We ran PBEsol on SnGe4 (R3m) (at 1.5 GPa) and found that its wavenumber of the lowest-lying optical phonon at the Brillouin zone centre (negative if imaginary) is 35.00 cm^-1. We ran PBEsol on PtMgLaGe2 (I-4m2) and found that its cell volume per atom is 19.6 Å3/atom. We ran PBEsol on K2YCoO4 (Pm) and found that its shear sound speed (polycrystalline) is 2.420 km/s and its Debye temperature from elastic constants is 331.1 K. We ran LDA on Sb4Se4TeS (P2/m) (-1.5% biaxial strain in the (001) plane, other dimensions held) and found that its strain energy per atom is 4.766 meV/atom and its average in-plane stress (σ_xx + σ_yy)/2 (tensile > 0) is -1.963 GPa. When KCsSe (P42/mmc) is calculated with MACE-MPA-0 (machine-learned potential), the Voigt–Reuss–Hill shear modulus is 9.71 GPa, the polycrystalline Young's modulus (Hill) is 24.82 GPa, the C11 is 32.14 GPa, the C12 is 12.78 GPa, the C13 is 10.63 GPa and the C33 is 34.71 GPa. We ran GFN1-xTB (tight binding) on beryllium telluride (F-43m) (-1.5% uniaxial strain along [001]) and found that its strain energy per atom is 1.599 meV/atom and its σ (uniaxial, tension positive) is -1.579 GPa. We ran PET-OMAD-S (machine-learned potential) on LiNa5Cl3Br3 (P1) and found that its formation energy per atom is -1.66 eV atom⁻¹. When AgPtTi2 (P4/mmm) is calculated with EAM (force field) (remark: without LO-TO splitting), the highest-frequency Γ mode without LO–TO splitting is 264 cm^-1.